Calculations on a surface O atom (bonded to H and Si, and to Al of the adsorbate; donating an H bond to O; level with the adsorbate-free surface's top heavy atom) beside intact adsorbed AlMe2(OiPr) on α-quartz SiO2(0001) with a geminal silanol surface concentration of 9.7 × 10¹⁴ cm⁻² (coverage 0.70 per nm²) with r2SCAN ΔSCF on r2SCAN+rVV10 geometries (remark: its lab check passed, but had no case like this) yield an O 1s core-electron binding energy (CEBE) from the adsorbate-free substrate's vacuum level on a scale anchored to one measured line of 539.01 eV, a ΔBE(O 1s) vs. the substrate peak of 1.00 eV, an initial-state component of the O 1s binding energy shift with respect to the substrate line of 0.85 eV and a final-state term of ΔE_B(O 1s) relative to the substrate peak of 0.15 eV.